## two-atom system of uncharged Br and Zr in free space, lowest electronic state found, classical scattering by the repulsive part of the potential, by centre-of-mass energy
scalar-relativistic LDA results
remark: not checked against measurements
transport cross section at 100 eV: 4.76 Å²
transport cross section at 300 eV: 2.92 Å²
transport cross section at 1000 eV: 1.53 Å²
transport cross section at 3000 eV: 0.812 Å²

## an isolated pair of neutral Cr and Hf atoms, lowest electronic state found, classical scattering by the repulsive part of the potential, by centre-of-mass energy
scalar-relativistic r2SCAN results
remark: not checked against measurements
transport cross section at 100 eV: 3.82 Å²
transport cross section at 300 eV: 2.52 Å²
transport cross section at 1000 eV: 1.48 Å²
transport cross section at 3000 eV: 0.807 Å²

## two-atom system of uncharged Ar and La in free space, lowest electronic state found, classical scattering by the repulsive part of the potential, by centre-of-mass energy
scalar-relativistic ωB97M-V results
remark: not checked against measurements
transport cross section at 100 eV: 4.96 Å²
transport cross section at 300 eV: 2.91 Å²
transport cross section at 1000 eV: 1.43 Å²
transport cross section at 3000 eV: 0.703 Å²

## two-atom system of uncharged Be and Tc in free space, lowest electronic state found, classical scattering by the repulsive part of the potential, by centre-of-mass energy
scalar-relativistic PBE0 results
remark: not checked against measurements
transport cross section at 100 eV: 2.17 Å²
transport cross section at 300 eV: 1.19 Å²
transport cross section at 1000 eV: 0.533 Å²
transport cross section at 3000 eV: 0.220 Å²

## two-atom system of uncharged Kr and Xe in free space, lowest electronic state found, classical scattering by the repulsive part of the potential, by centre-of-mass energy
scalar-relativistic CCSD(T) results
remark: the same calculation in r2SCAN missed its lab check on noble gases' repulsion below 80 eV
transport cross section at 100 eV: 6.05 Å²
transport cross section at 300 eV: 3.54 Å²

## two-atom system of uncharged Cl and Sc in free space, lowest electronic state found, classical scattering by the repulsive part of the potential, by centre-of-mass energy
scalar-relativistic MP2 results
remark: not checked against measurements
transport cross section at 100 eV: 3.38 Å²
transport cross section at 300 eV: 1.97 Å²
transport cross section at 1000 eV: 0.910 Å²
transport cross section at 3000 eV: 0.399 Å²

## two-atom system of uncharged Cl and Pt in free space, lowest electronic state found, classical scattering by the repulsive part of the potential, by centre-of-mass energy
scalar-relativistic CCSD(T) results
remark: not checked against measurements
transport cross section at 100 eV: 4.06 Å²
transport cross section at 300 eV: 2.61 Å²
transport cross section at 1000 eV: 1.43 Å²

## an isolated pair of neutral C and I atoms, lowest electronic state found, classical scattering by the repulsive part of the potential, by centre-of-mass energy
scalar-relativistic r2SCAN results
remark: not checked against measurements
transport cross section at 100 eV: 3.08 Å²
transport cross section at 300 eV: 1.72 Å²
transport cross section at 1000 eV: 0.802 Å²
transport cross section at 3000 eV: 0.345 Å²

## an isolated pair of neutral Si and Lu atoms, lowest electronic state found, classical scattering by the repulsive part of the potential, by centre-of-mass energy
scalar-relativistic PBE0 results
remark: not checked against measurements
transport cross section at 100 eV: 3.92 Å²
transport cross section at 300 eV: 2.38 Å²
transport cross section at 1000 eV: 1.22 Å²
transport cross section at 3000 eV: 0.619 Å²

## an isolated pair of neutral Cl and I atoms, lowest electronic state found, classical scattering by the repulsive part of the potential, by centre-of-mass energy
scalar-relativistic ωB97M-V results
remark: not checked against measurements
transport cross section at 100 eV: 4.71 Å²
transport cross section at 300 eV: 2.81 Å²
transport cross section at 1000 eV: 1.40 Å²
transport cross section at 3000 eV: 0.673 Å²

## two-atom system of uncharged Rh and I in free space, lowest electronic state found, classical scattering by the repulsive part of the potential, by centre-of-mass energy
scalar-relativistic LDA results
remark: not checked against measurements
transport cross section at 100 eV: 5.28 Å²
transport cross section at 300 eV: 3.49 Å²
transport cross section at 1000 eV: 1.96 Å²
transport cross section at 3000 eV: 1.07 Å²

## two-atom system of uncharged Al and Cd in free space, lowest electronic state found, classical scattering by the repulsive part of the potential, by centre-of-mass energy
scalar-relativistic PBE0 results
remark: not checked against measurements
transport cross section at 100 eV: 3.73 Å²
transport cross section at 300 eV: 2.28 Å²
transport cross section at 1000 eV: 1.14 Å²
transport cross section at 3000 eV: 0.543 Å²

## two-atom system of uncharged F and Ca in free space, lowest electronic state found, classical scattering by the repulsive part of the potential, by centre-of-mass energy
scalar-relativistic PBE0 results
remark: not checked against measurements
transport cross section at 100 eV: 2.21 Å²
transport cross section at 300 eV: 1.28 Å²
transport cross section at 1000 eV: 0.606 Å²
transport cross section at 3000 eV: 0.243 Å²

## two-atom system of uncharged P and Sb in free space, lowest electronic state found, classical scattering by the repulsive part of the potential, by centre-of-mass energy
scalar-relativistic r2SCAN results
remark: not checked against measurements; the basis may hold a barely bound electron too tightly
transport cross section at 3000 eV: 0.615 Å²

## an isolated pair of neutral Ge and Y atoms, lowest electronic state found, classical scattering by the repulsive part of the potential, by centre-of-mass energy
scalar-relativistic r2SCAN results
remark: not checked against measurements
transport cross section at 100 eV: 4.41 Å²
transport cross section at 300 eV: 2.68 Å²
transport cross section at 1000 eV: 1.44 Å²
transport cross section at 3000 eV: 0.766 Å²

## two-atom system of uncharged Si and V in free space, lowest electronic state found, classical scattering by the repulsive part of the potential, by centre-of-mass energy
scalar-relativistic LDA results
remark: not checked against measurements
transport cross section at 100 eV: 3.02 Å²
transport cross section at 300 eV: 1.80 Å²
transport cross section at 1000 eV: 0.811 Å²
transport cross section at 3000 eV: 0.364 Å²

## an isolated pair of neutral Tc and Lu atoms, lowest electronic state found, classical scattering by the repulsive part of the potential, by centre-of-mass energy
scalar-relativistic PBE0 results
remark: not checked against measurements
transport cross section at 100 eV: 4.59 Å²
transport cross section at 300 eV: 3.11 Å²
transport cross section at 1000 eV: 1.86 Å²
transport cross section at 3000 eV: 1.05 Å²

## two-atom system of uncharged Kr and Cs in free space, lowest electronic state found, classical scattering by the repulsive part of the potential, by centre-of-mass energy
scalar-relativistic Hartree-Fock results
remark: not checked against measurements
transport cross section at 100 eV: 6.28 Å²
transport cross section at 300 eV: 3.63 Å²
transport cross section at 1000 eV: 1.89 Å²
transport cross section at 3000 eV: 0.983 Å²

## an isolated pair of neutral Na and Sc atoms, lowest electronic state found, classical scattering by the repulsive part of the potential, by centre-of-mass energy
scalar-relativistic r2SCAN results
remark: not checked against measurements
transport cross section at 100 eV: 2.91 Å²
transport cross section at 300 eV: 1.49 Å²
transport cross section at 1000 eV: 0.689 Å²
transport cross section at 3000 eV: 0.292 Å²

## an isolated pair of neutral Ru and Xe atoms, lowest electronic state found, classical scattering by the repulsive part of the potential, by centre-of-mass energy
scalar-relativistic r2SCAN results
remark: not checked against measurements
transport cross section at 100 eV: 5.48 Å²
transport cross section at 300 eV: 3.55 Å²
transport cross section at 1000 eV: 1.97 Å²
transport cross section at 3000 eV: 1.07 Å²

## two-atom system of uncharged Ge and As in free space, lowest electronic state found, classical scattering by the repulsive part of the potential, by centre-of-mass energy
scalar-relativistic LDA results
remark: not checked against measurements
transport cross section at 100 eV: 3.74 Å²
transport cross section at 300 eV: 2.37 Å²
transport cross section at 1000 eV: 1.34 Å²
transport cross section at 3000 eV: 0.692 Å²

## two-atom system of uncharged Ba and Bi in free space, lowest electronic state found, classical scattering by the repulsive part of the potential, by centre-of-mass energy
scalar-relativistic r2SCAN results
remark: not checked against measurements
transport cross section at 100 eV: 6.76 Å²
transport cross section at 300 eV: 4.25 Å²
transport cross section at 1000 eV: 2.41 Å²
transport cross section at 3000 eV: 1.34 Å²

## two-atom system of uncharged Si and Hf in free space, lowest electronic state found, classical scattering by the repulsive part of the potential, by centre-of-mass energy
scalar-relativistic LDA results
remark: not checked against measurements
transport cross section at 100 eV: 3.88 Å²
transport cross section at 300 eV: 2.38 Å²
transport cross section at 1000 eV: 1.22 Å²
transport cross section at 3000 eV: 0.623 Å²

## two-atom system of uncharged Al and Rh in free space, lowest electronic state found, classical scattering by the repulsive part of the potential, by centre-of-mass energy
scalar-relativistic CCSD(T) results
remark: not checked against measurements
transport cross section at 100 eV: 3.56 Å²
transport cross section at 300 eV: 2.19 Å²
transport cross section at 1000 eV: 1.09 Å²
transport cross section at 3000 eV: 0.522 Å²

## two-atom system of uncharged Mg and Al in free space, lowest electronic state found, classical scattering by the repulsive part of the potential, by centre-of-mass energy
scalar-relativistic ωB97M-V results
remark: not checked against measurements
transport cross section at 100 eV: 2.47 Å²
transport cross section at 300 eV: 1.36 Å²
transport cross section at 1000 eV: 0.569 Å²
transport cross section at 3000 eV: 0.225 Å²

## two-atom system of uncharged Ca and Fe in free space, lowest electronic state found, classical scattering by the repulsive part of the potential, by centre-of-mass energy
scalar-relativistic LDA results
remark: not checked against measurements
transport cross section at 100 eV: 2.88 Å²
transport cross section at 300 eV: 1.78 Å²
transport cross section at 1000 eV: 0.973 Å²
transport cross section at 3000 eV: 0.472 Å²

## two-atom system of uncharged Cu and Rh in free space, lowest electronic state found, classical scattering by the repulsive part of the potential, by centre-of-mass energy
scalar-relativistic CCSD(T) results
remark: not checked against measurements; less sure, as one determinant describes the pair poorly
transport cross section at 3000 eV: 0.773 Å²

## two-atom system of uncharged N and Pb in free space, lowest electronic state found, classical scattering by the repulsive part of the potential, by centre-of-mass energy
scalar-relativistic LDA results
remark: not checked against measurements
transport cross section at 100 eV: 3.14 Å²
transport cross section at 300 eV: 1.89 Å²
transport cross section at 1000 eV: 0.956 Å²
transport cross section at 3000 eV: 0.453 Å²

## Ba–Ba pair (neutral atoms, isolated), lowest electronic state found, classical scattering by the repulsive part of the potential, by centre-of-mass energy
scalar-relativistic LDA results
remark: not checked against measurements
transport cross section at 100 eV: 6.87 Å²
transport cross section at 300 eV: 4.12 Å²
transport cross section at 1000 eV: 2.18 Å²
transport cross section at 3000 eV: 1.15 Å²

## an isolated pair of neutral Nb and Xe atoms, lowest electronic state found, classical scattering by the repulsive part of the potential, by centre-of-mass energy
scalar-relativistic Hartree-Fock results
remark: not checked against measurements
transport cross section at 100 eV: 6.03 Å²
transport cross section at 300 eV: 3.69 Å²
transport cross section at 1000 eV: 1.96 Å²
transport cross section at 3000 eV: 1.05 Å²

## two-atom system of uncharged Cu and Se in free space, lowest electronic state found, classical scattering by the repulsive part of the potential, by centre-of-mass energy
scalar-relativistic MP2 results
remark: not checked against measurements
transport cross section at 100 eV: 3.60 Å²

## two-atom system of uncharged Ne and Si in free space, lowest electronic state found, classical scattering by the repulsive part of the potential, by centre-of-mass energy
scalar-relativistic Hartree-Fock results
remark: not checked against measurements
transport cross section at 100 eV: 2.20 Å²
transport cross section at 300 eV: 1.28 Å²
transport cross section at 1000 eV: 0.521 Å²
transport cross section at 3000 eV: 0.207 Å²